Within DFT-r2SCAN, Gd2YIrAu2In3 (Amm2) is found to have a resistivity × MFP, worst axis of 34.9 ×10⁻¹⁶ Ω m².